DFT results

(010) Ti2VSi2Ge surface in Cmmm, slab thickness = 10.7 Å by PBEsol → work function 3.9 eV
(11-20) Ti2PdN surface in R-3m, slab thickness = 5.9 Å by r2SCAN → work function 3.4 eV
(100) LaCu2P2 surface in I4/mmm, slab thickness = 11.6 Å by HSE06 → work function 4.0 eV
(11-20) Ru2Co surface in P-6m2, slab thickness = 5.3 Å by BLYP → work function 3.9 eV
(110) Zr5VRu4 surface in P4/mmm, slab thickness = 9.1 Å by r2SCAN (remark: doubtful) → work function 4.2 eV
(110) Cr3Si4 surface in I4/mmm, slab thickness = 4.3 Å by r2SCAN → work function 4.5 eV
(100) ZrPd2Zn2 surface in P4/mbm, slab thickness = 11.0 Å by rev-vdW-DF2 → work function 4.7 eV
PdSnSe3, substitutional Bi impurity at the Se site (next to 3 Pd) in a sheet, on 1 of 12 sublattice sites by r2SCAN+D3(BJ) (remark: doubtful) → work function 5.5 eV
Sc3Zn4Al2 in C2/m, (110) surface, 7.7 Å film by PBEsol → work function 4.1 eV
(001) Pd5S2 surface in C2/c, slab thickness = 5.3 Å by HSE06 → work function 5.5 eV
(10-10) Ti5Si surface in R32, slab thickness = 8.6 Å by PBEsol → work function 3.5 eV
(010) In2AlF6 surface in C2/m, slab thickness = 10.8 Å by PBEsol (remark: doubtful) → work function 5.7 eV
(10-10) Hf5MoN6 surface in P-62m, slab thickness = 9.2 Å by HSE06 → work function 3.8 eV
(110) Pd2InAl surface in P4/mmm, slab thickness = 13.0 Å by r2SCAN+SOC → work function 4.7 eV
(100) MoRu surface in C2, slab thickness = 3.5 Å by r2SCAN → work function 4.3 eV
TiTaIr2 in P4/mmm, (110) surface, 8.2 Å film by HSE06 → work function 4.6 eV
(110) BaPt2Sb2 surface in C2/m, slab thickness = 14.3 Å by HSE03 → work function 3.8 eV
WMoS3Se in Cm, sheet, 5-layer by EV93 (remark: doubtful) → work function 5.3 eV
Hf3TiP4, (11-20) film, thickness ≈ 7 Å, Sb substituted for the outermost P by WC → work function 4.1 eV
Sc5Sb4S in I4/mmm, (100) surface, 8.1 Å film by v2-sregTM → work function 4.0 eV
Pt2B, (10-11) film, thickness ≈ 10 Å, Ni substituted for the outermost Pt by PBEsol → work function 5.5 eV
(010) Sr2CuGe2 surface in C2/m, slab thickness = 8.7 Å by r2SCAN → work function 2.8 eV
(100) stannite Cu2FeSnS4 surface, slab thickness = 10.8 Å by r2SCAN (remark: not the ground state) → work function 5.7 eV
SrAg2GaSi, (100) film, about 9 Å thick (on the ordered crystal's own axes), with Au for the outermost Ag by PBEsol → work function 3.6 eV
(100) Ca2MgPd2 surface in Immm, slab thickness = 4.3 Å by vdW-DF-cx → work function 2.5 eV
Ru2CuAl3, (010) film, approx. thickness: 12 Å, orientation: {110} (parent cubic basis), substitution: W for outermost Ru by r2SCAN → work function 4.6 eV
(110) V5MoFe4 surface in P4/mmm, slab thickness = 4.1 Å by PBEsol → work function 4.7 eV
(100) LaRhNiSi2 surface in P4/nmm, slab thickness = 8.2 Å by WC → work function 3.7 eV
Mn3Ga4 in R-3m, (10-11) surface, 3.5 Å film by HSE06 → work function 4.0 eV
PdGaAl in I4mm, (100) surface, 8.3 Å film by r2SCAN+D3(BJ)-ATM → work function 4.7 eV
(110) MnFe2Ge surface in F-43m, slab thickness = 7.9 Å by PBEsol → work function 4.7 eV
Pt5Ni4, (001) film, film thickness ~8 Å, {210}-oriented with respect to the parent cubic axes by MVS (remark: doubtful) → work function 4.8 eV